Cu (Fm-3m), cleavage through a sheet of Ir on Cu sites in the (111) plane, 4.52 Ir per nm² or 1 per 4 primitive cells of the plane, neutral cell, cut between atomic planes 2.06 Å apart / r2SCAN+rVV10 on r2SCAN geometries (remark: not checked against measurements) / change in unrelaxed cleavage energy per Ir atom with respect to the pristine crystal 0.35 eV / maximum traction under rigid separation (estimated at the r2SCAN peak-traction opening) 26.8 GPa / relative change in cohesive strength vs. the pure crystal (estimated at the r2SCAN peak-stress separation) 11.6 %